Computed values

Q: What does r²SCAN on HSE06 geometries give for the (V_Ga + Al_Ga) complex in gallium(III) nitride (GaN) (charge 0, spin 3/2, about Cs symmetry, nucleus: N with 3 Ga at 1.91 to 1.92 Å, 3.49 Å from the atom with the most spin) (remark: in a test radical the isotropic part was over 25% off the all-electron value)?
A: The isotropic hyperfine parameter A_iso of ¹⁴N is 18.2 MHz and the dipolar hyperfine coupling T of ¹⁴N (A∥ = A_iso + 2T) is 10.3 MHz.

Q: What does hybrid DFT (HSE06) give for C on Si's site next to C on Si's site in beta-Si3N4 (P63/m) (charge +1, spin 1/2, about Cs symmetry, nucleus: N with 1 C at 1.53 Å and 2 Si at 1.76 to 1.77 Å, 2.41 Å from the atom with the most spin, mean of 2 alike)?
A: The isotropic hyperfine parameter A_iso of ¹⁴N is 10.4 MHz, the dipolar hyperfine coupling T of ¹⁴N (A∥ = A_iso + 2T) is 2.26 MHz, the N↑ − N↓ in the atom's Voronoi cell is 0.036 electrons, the s contribution to the site's PAW-sphere spin magnetisation is 0.004 electrons and the integrated p spin density inside the atomic PAW sphere is 0.026 electrons.

Q: What does DD-PBE0 on HSE06 geometries give for the point defect N_Al in aluminum nitride (AlN) (charge -3, spin 1/2, about C1 symmetry, nucleus: N with 1 N at 1.34 Å and 2 Al at 1.81 Å, 1.34 Å from the atom with the most spin)?
A: The isotropic hyperfine parameter A_iso of ¹⁴N is 12.3 MHz, the dipolar hyperfine coupling T of ¹⁴N (A∥ = A_iso + 2T) is 21.0 MHz, the e²Qq/h (¹⁴N) is -3.77 MHz and the N↑ − N↓ in the atom's Voronoi cell is 0.403 electrons.

Q: What does PBEsol on HSE06 geometries give for the (H_i + Al_Si) complex in disilicon dinitride oxide (Si2N2O) (Cmc2_1, #36) (charge -1, spin 1/2, about C1 symmetry, nucleus: N with 2 Si at 1.68 Å and 1 Al at 1.84 Å, 2.46 Å from the atom with the most spin) (remark: this charge is never the stable one)?
A: The isotropic hyperfine parameter A_iso of ¹⁴N is 8.44 MHz, the dipolar hyperfine coupling T of ¹⁴N (A∥ = A_iso + 2T) is 2.94 MHz and the N↑ − N↓ in the atom's Voronoi cell is 0.053 electrons.

Q: What does hybrid DFT (HSE06) give for C on B's site in h-BN (P63/mmc) (at the measured lattice, charge 0, spin 1/2, about C3v symmetry, nucleus: N with 3 B at 1.44 to 1.45 Å, 3.24 Å from the atom with the most spin)?
A: The isotropic hyperfine parameter A_iso of ¹⁴N is 0.74 MHz, the dipolar hyperfine coupling T of ¹⁴N (A∥ = A_iso + 2T) is 0.18 MHz, the e²Qq/h (¹⁴N) is -0.09 MHz and the N↑ − N↓ in the atom's Voronoi cell is 0.005 electrons.